CN4Nb4Ta in Amm2, +1.5% shear strain between [010] and [100] by r2SCAN => density of states within about 0.2 eV of the Fermi level 0.311 states/eV per atom, energy relative to the unstrained cell 1.498 meV/atom, shear stress 2.922 GPa
AgAu4Sb in P-6m2 by WC => density of states within about 0.2 eV of the Fermi level 0.308 states/eV per atom
PbTiO2Te in I4mm, at 20 GPa by PBEsol => density of states within about 0.2 eV of the Fermi level 0.264 states/eV per atom
Ti2RuAl in P4/mmm by MS2 => density of states within about 0.2 eV of the Fermi level 0.902 states/eV per atom, mean Fermi velocity 2.318 10⁵ m/s
BaCoOSe in Cmcm by WC => density of states within about 0.2 eV of the Fermi level 0.561 states/eV per atom, spin polarisation near the Fermi level -70.89 %, largest spin moment on one atom 2.117 μB
PdPtSi in F-43m, on the lattice of PtCoSi by PBE => density of states within about 0.2 eV of the Fermi level 0.399 states/eV per atom, mean Fermi velocity 6.826 10⁵ m/s
As3Mo4P in C2, +0.5% biaxial strain in the (100) plane by LDA => density of states within about 0.2 eV of the Fermi level 0.667 states/eV per atom, energy relative to the unstrained cell 0.988 meV/atom, mean in-plane stress, positive in tension 2.200 GPa
FeMnNi5Pt in P4/mmm by vdW-DF-cx => density of states within about 0.2 eV of the Fermi level 0.825 states/eV per atom, spin polarisation near the Fermi level -30.95 %, largest spin moment on one atom 3.276 μB
NiWMoAl in F-43m by LDA => density of states within about 0.2 eV of the Fermi level 0.838 states/eV per atom, mean Fermi velocity 3.105 10⁵ m/s
Ga2Y in P6/mmm, +1.5% uniaxial strain along [0001] by LAK => density of states within about 0.2 eV of the Fermi level 0.362 states/eV per atom, mean Fermi velocity 6.980 10⁵ m/s, energy relative to the unstrained cell 0.679 meV/atom, uniaxial stress, positive in tension 1.165 GPa
L21 Fe2CoGa in Fm-3m by PBE => density of states within about 0.2 eV of the Fermi level 1.121 states/eV per atom, mean Fermi velocity 2.789 10⁵ m/s, spin polarisation near the Fermi level -59.91 %, largest spin moment on one atom 2.214 μB
HfN4Nb2Ti in P2/m, +1.5% biaxial strain in the (001) plane by LAK => density of states within about 0.2 eV of the Fermi level 0.408 states/eV per atom, energy relative to the unstrained cell 6.876 meV/atom, mean in-plane stress, positive in tension 6.524 GPa
AuPdSn8 in C222, +1.6% uniaxial strain along [010] by rSCAN (remark: doubtful) => density of states within about 0.2 eV of the Fermi level 0.392 states/eV per atom
FeCoB2 in Amm2, -2% uniaxial strain along [100] by PBE => density of states within about 0.2 eV of the Fermi level 0.607 states/eV per atom, mean Fermi velocity 2.144 10⁵ m/s, spin polarisation near the Fermi level -31.30 %, largest spin moment on one atom 1.047 μB, energy relative to the unstrained cell 2.627 meV/atom, uniaxial stress, positive in tension -5.676 GPa
CuRuSeTe in R3m by PBE => density of states within about 0.2 eV of the Fermi level 0.500 states/eV per atom, mean Fermi velocity 4.061 10⁵ m/s
Zn3TlPAs2 in P-6m2, +1% biaxial strain in the (0001) plane, other dimensions held by r2SCAN => density of states within about 0.2 eV of the Fermi level 0.499 states/eV per atom, energy relative to the unstrained cell 1.822 meV/atom, mean in-plane stress, positive in tension 1.308 GPa